Crystal  Symmetry  Case  Theory  Remark  Result
AlClI2* dissociating to AlI2* + Cl* on Al/Cu-terminated θ-CuAl2(101)  -  -  optB88-vdW//rev-vdW-DF2  this method puts whole depositions too far uphill  reaction energy (each species adsorbed separately) 0.11 eV
amorphous Ga-Zn oxide (Ga:Zn = 1:2)  -  Ga atom (bonded to 4 O; 3.81 Å from the defect) at an O vacancy (charge +2; the missing O was bonded to 1 Ga and 3 Zn; nearest metals Zn at 2.5 Å, Zn at 2.7 Å, Zn at 2.8 Å, Zn at 2.9 Å and Ga at 3.0 Å)  LAK on r2SCAN geometries  such values missed their lab check; a learned potential made the glass; includes a lasting rearrangement of the glass; the sign means little, as η is near 1  quadrupole coupling C_Q of ⁷¹Ga 11.2 MHz
protonolysis reaction InCl3 + HN(CH3)2 → In(N(CH3)2)Cl2 + HCl in the gas phase  -  -  collision-limit rate theory on PBE0-D3(BJ)//ωB97X-D3(BJ)  the same calculation in ωB97M-V missed its lab check on rates; no saddle was found, and the real rate may be far lower; the pair may be trapped as a complex  log10 of an upper bound on the rate constant in cm³ molecule⁻¹ s⁻¹ (100 °C, high-pressure limit) -22.6; log10 of an upper bound on the rate constant in cm³ molecule⁻¹ s⁻¹ (200 °C, high-pressure limit) -19.9; log10 of an upper bound on the rate constant in cm³ molecule⁻¹ s⁻¹ (300 °C, high-pressure limit) -18.2; log10 of an upper bound on the rate constant in cm³ molecule⁻¹ s⁻¹ (400 °C, high-pressure limit) -17.0
Ti(C2H4NO2)(OH)(H2O)3²⁺ (aq)  -  octahedral, singlet, ligand bound by 1 O on N and 1 carbonyl O, protonated at amide N; ligand, in any protonation state: acetohydroxamate  B3LYP-D4/C-PCM with 12 explicit outer waters  -  mean bond length from Ti to the ligand's O on N 1.912 Å; mean bond length from Ti to the ligand's carbonyl O 2.111 Å; mean bond length from Ti to hydroxide 1.740 Å; mean bond length from Ti to water 2.054 Å; number of hydrogen bonds donated to the outer waters 8; number of hydrogen bonds accepted from the outer waters 1
sapphire (Al2O3)  -  point defect Li_Al, M_tot = 1 μ_B at q = +1, M_tot = 0 μ_B at q = 0  DD-r2SCAN  such values missed their lab check  emission width at 0 K (electron capture at charge +1) 0.84 eV
amorphous indium zinc oxide with an atomic In:Zn ratio of 5:1  -  O atom (bonded to 3 In; to 4 In without the defect; 2.80 Å from the defect) at interstitial H (charge -1; as H on metal; nearest metals In at 1.7 Å, In at 2.5 Å, In at 3.1 Å, In at 3.3 Å and In at 3.4 Å)  LAK on r2SCAN geometries  such values missed their lab check; a learned potential made the glass; usually not the lowest form at this charge; includes a lasting rearrangement of the glass  quadrupole coupling C_Q of ¹⁷O 1.81 MHz
reaction 2 Ni(EtCp)2(g) + 3/2 [AlCl3]2(g) + 5/2 H2(g) → Ni2Al3(s) + 4 cyclo[C(CHCH3)CHCHCHCH](g) + 9 HCl(g)  -  -  rev-vdW-DF2  this method missed its lab check, putting depositions too far uphill  electronic reaction energy 10.64 eV; reaction free energy with each gas at 1 bar (200 °C) 5.14 eV; reaction free energy with each gas at 1 bar (300 °C) 4.12 eV; reaction free energy with each gas at 1 bar (400 °C) 3.10 eV
hydroxylated α-cristobalite SiO2(101) (single silanols, 4.9 OH/nm²)  -  band of the bend of OH bonded to Si and Ta (mixed with the Si-O stretch of OH bonded to Si and Ta; motion of the slab's own bonds; one mode per cell) at the reacting site before the step Ta-O-H* + HfCl4 → Ta-O-HfCl3* + HCl (earlier: TaCl5 binds at O-H and loses Cl as HCl, then H2O replaces the grafted group's Cl with OH, releasing HCl (four times)), 1.6 nm² surface cell  PBEsol  not checked against measurements; rough, from few k-points  infrared intensity (per cell, summed over both in-plane directions) 9.9 km/mol
BAs (F-43m) with 3.12% of the As atoms replaced by Se (1.1×10²¹ cm⁻³)  -  periodically repeated neutral dopants, lattice constants fixed at the undoped r2SCAN values, no SOC  r²SCAN  not checked against measurements  Fermi level above the conduction band edge (undoped host with as many electrons in jellium) 0.301 eV
Al(CH3)ClF(ads) → Al(CH3)Cl(ads) + F(ads) on Al-terminated D023-ZrAl3(110)  -  -  RPBE//rev-vdW-DF2  -  activation barrier from the adsorbed reactant 0.42 eV; energy of the transition state relative to the gas-phase reactant -0.84 eV
In-Ga-Zn oxide (amorphous, 1:3:2 metal atomic ratio)  -  O atom (bonded to 1 In and 2 Ga at 1.87 to 2.18 Å), quenched, defect-free, sample ID 8  r²SCAN  such values missed their lab check; a learned potential made the glass  quadrupole coupling C_Q of ¹⁷O 4.13 MHz; field-gradient asymmetry η 0.83
SnS-type Janus monolayer PbGeS2 having Ge–S atoms on the top face and Pb–S atoms on the bottom face  -  geometry optimization started from a polar phase  LDA  not checked against measurements  lattice constant along the armchair axis 4.140 Å; lattice constant along the zigzag axis 3.896 Å; thickness between its outer atomic planes 2.71 Å; polar displacement of the metals along the armchair axis 0.291 Å; in-plane 2D polarization 259 pC/m; electrostatic potential step (vacuum above minus below) -1.176 V
amorphous gallium zinc oxide with an atomic Ga:Zn ratio of 1:1  -  O atom (bonded to 2 Ga and 2 Zn; 3.87 Å from the defect) at an O vacancy holding two H (charge +2; as one H on metal and a hydroxyl; the missing O was bonded to 2 Ga and 1 Zn; nearest metals Ga at 1.7 Å, Ga at 1.9 Å, Zn at 2.3 Å, Zn at 2.7 Å and Ga at 3.4 Å)  r²SCAN  such values missed their lab check; a learned potential made the glass  quadrupole coupling C_Q of ¹⁷O 2.72 MHz; field-gradient asymmetry η 0.44
single Zr adatom at an A step (with a square microfacet) of Re(0001)  -  -  transition-state theory on r2SCAN+rVV10  this method missed its lab check on barriers  rate per path of descending the step by a hop (25 °C) 0.57 s⁻¹; rate per path of descending the step by a hop (100 °C) 190 s⁻¹; rate per path of descending the step by a hop (250 °C) 150000 s⁻¹; rate per path of descending the step by a hop (400 °C) 6e+06 s⁻¹
precursor complex for gas-phase conversion of MoO2Br2 and Si(NH2)4 into MoO2(NH2)Br and SiBr(NH2)3  -  singlet; second reactant: a molecular model of an amino group; surface modeled: silicon nitride  PBE0-D3(BJ)//ωB97X-D3(BJ)  not checked against measurements  enthalpy at 298 K relative to the separated reactants -104.4 kJ/mol
amorphous indium gallium oxide with an atomic In:Ga ratio of 1:2  -  O atom (bonded to 3 In at 2.04 to 2.30 Å), quenched, defect-free, sample ID 6  r²SCAN  such values missed their lab check; a learned potential made the glass  quadrupole coupling C_Q of ¹⁷O 5.79 MHz; field-gradient asymmetry η 0.51
Ge(111) whose top-layer Ge atoms each carry one H  -  etch step (*Ge)3GeBr + HCl(g) → (*Ge)2GeBrCl + *GeH (HCl breaking the Ge-Ge back bond), 1.25 nm² supercell  RPBE//r2SCAN+rVV10  r2SCAN+rVV10 missed its lab check on barriers  activation barrier (from the adsorbed state) 2.33 eV; transition-state energy (relative to the separated reactants) 2.31 eV; reverse barrier 1.21 eV
monoclinic ZrO2  -  point defect Co_Zr, charge 0, spin 5/2, about C1 symmetry, nucleus: O with 2 Zr at 2.02 to 2.03 Å and 1 Co at 2.06 Å, 2.06 Å from the atom with the most spin  HSE06  -  net p spin on the atom (in its PAW sphere) 0.107 electrons
the aqueous cleavage of the Si-O bond of SiF3-OAl(OH)2(H2O) (a cluster model of a silicate of Al) by water (helped by H3PO4)  -  3 further explicit waters, etchant at 1 mol/L, associative path  LC-ωPBE-D3(BJ)/SMD//B3LYP-D4  this method missed its lab check; in ωB97M-V/SMD it lies below a neighboring minimum, so is no barrier from that side; includes the metal's uptake of water; the metal may hold too few waters; forms with a further bridge, which can be much lower, were left out  Gibbs energy of the third transition state relative to the separated reactants (H transfer, 25 °C) -35.6 kJ/mol
near-interface Si dangling bond backed by three Si, SiO2 on Si(001), model 3  -  0.8 Å into the Si from interface 2, total charge 0, reaction: Si• + HCl → Si-Cl + H  RPBE  one path at one site in one model; may include a change elsewhere in the stack; not checked against measurements  reaction energy from separated reactants to separated products 1.78 eV
HfSiO4  I41/amd  N on O's site  r²SCAN  -  Bader charge of the N atom (defect charge +5) 0.63 e; Bader charge of the N atom (defect charge +4) 0.41 e; Bader charge of the N atom (defect charge 0) -1.47 e; Bader charge of the N atom (defect charge -1) -1.98 e
missing O atom with N added, near the boundary of amorphous Hf0.5Zr0.5O2 on amorphous SiO2  -  1.2 Å deep in a-Hf0.5Zr0.5O2, measured from interface 1  HSE06  one site in one model; this method missed its lab check  isotropic N-14 hyperfine coupling of the atom with the most spin (charge state 0) 20.1 MHz
missing O atom with H added, near the boundary of amorphous Al2O3 on amorphous InGaZnO4  -  2.0 Å deep in a-Al2O3, measured from interface 1  HISS  one site in one model; the defect moves or rebonds away from this site; a lower structure may be missing; the passivant doesn't stay bonded at the defect; includes a wider rearrangement of the stack; its depth differs with its charge; not checked against measurements  binding energy (positive if bound) relative to a free H atom (Fermi level at the VBM of amorphous InGaZnO4) 6.18 eV; binding energy (positive if bound) relative to a free H atom (Fermi level at mid-gap of amorphous InGaZnO4) 4.40 eV; binding energy (positive if bound) relative to a free H atom (Fermi level at the CBM of amorphous InGaZnO4) 2.62 eV
gas-phase ligand exchange between RhCl3 and SiH2I2 to form RhCl2I and SiH2ClI  -  -  ωB97M-V//ωB97X-D3(BJ)  -  Eckart tunneling factor at the highest transition state (100 °C, singlet path) 1; Eckart tunneling factor at the highest transition state (200 °C, singlet path) 1; Eckart tunneling factor at the highest transition state (300 °C, singlet path) 1; Eckart tunneling factor at the highest transition state (400 °C, singlet path) 1
stibnite Sb2S3  Pnma  interstitial W  r2SCAN+rVV10  the spin is unsure; a lower state may be missing; this charge state isn't settled  local moment on the W atom (charge +5, in its PAW sphere) 0.76 μB; local moment on the W atom (charge +3, in its PAW sphere) 2.02 μB; local moment on the W atom (charge -1, in its PAW sphere) 0.54 μB
clean Au(111) single-crystal surface  -  ordered monolayer of the phosphonic acid C11H26NO3P (R-PO(OH)2 → RPO3H* + ½ H2, R = 11-aminoundecyl)  optB88-vdW on rev-vdW-DF2 geometries  this kind of calculation missed its lab check; without the herringbone reconstruction  packing density with the lowest energy per molecule (out of 3.43, 3.92 and 4.58) 4.58 molecules/nm²
glassy TiSi2O6  -  one CO molecule, most favorable site in one cell, center to nearest glass atom 3.06 Å before insertion, shortest contact after insertion 2.88 Å for C–O  rev-vdW-DF2 on r2SCAN+rVV10 geometries  not checked against measurements; a learned potential made the glass  solution energy (from the free gas, negative if bound) -0.27 eV
the gas-phase ion-pair formation e⁻ + Fe(CO)3(PH3) → Fe(CO)3⁻ + PH3⁺ + e⁻  -  -  CCSD(T)//ωB97X-D3(BJ)  not checked against measurements; some of this molecule's thresholds have a large triples correction; a ground state's spin is unsure; spin-contaminated  thermochemical threshold energy at 0 K 9.45 eV
reaction Ir(MeCp)(chd)* → Ir(MeCp)* + chd* on Ir(100)  -  chd: 1,3-cyclohexadiene  optB88-vdW//rev-vdW-DF2  this method puts whole depositions too far uphill; an adsorbate's ring lies on the surface, and has nearly left its metal  reaction energy (each species adsorbed separately) -1.21 eV
(10-10) LaCl3 surface  -  reaction La(Me2amd)2* + Cl* + H(Me2amd)(g) → La(Me2amd)3* + HCl(g) (Me2amd = N,N'-dimethylacetamidinate) at a top La atom (originally bonded to 8 Cl), 1.96 nm² supercell  HSE06-D3(BJ)//r2SCAN+rVV10  not checked against measurements; a state may be metastable  reaction energy of the ligand's uptake 1.40 eV
(100) cubic SiC surface  F-43m  19.6 Å slab, relaxed in the 1×1 cell, cut between atomic planes 1.09 Å apart, with Si outermost on one side and C on the other, on the side cut with C outermost, for the outermost Si atom  r²SCAN  may depend on the slab's thickness  outward displacement from the bulk site 1.39 Å; lateral displacement from the bulk site 2.18 Å; Bader charge 1.27 e; shortest Si-C distance 1.913 Å
rutile SnO2  -  point defect Sc_Sn, M_tot = 1 μ_B at q = 0, M_tot = 0 μ_B at q = -1  HISS  the carrier changes its orbital on the way; from an extrapolated curve; such barriers missed their lab check, and real ones can be far lower  classical capture barrier from the configuration-coordinate curves (hole capture at charge -1) 0.00 eV